Formula & Space group & Theory & Result \\
\hline
LiMn5O6 & P-1 & r2SCAN+U & computed band gap 0.0 eV \\
As4 Cd2 Ge1 Si1 & I-4 & r2SCAN+rVV10 & density ρ 5.34 g cm⁻³; formation energy with respect to competing phases 0 meV per atom; cohesive energy per atom 3.13 eV/atom \\
Hf1 O4 Zr1 & I4_1md & r2SCANh & net magnetic moment μ 0.0 μB per atom \\
NaInSe2 & R-3m & GW (G0W0@r2SCAN) & computed band gap 2.3 eV \\